DFT results

Crystal & Symmetry & Theory & Remark & Energy relative to the composition-weighted average of TiMn4Al and TiMn4Ga in their F-43m forms [meV per atom] \\
\hline
Ti4Mn16AlGa3 & P-43m & GGA-PBEsol & doubtful: the cell and its end members may not have kept one structure & -0.370 \\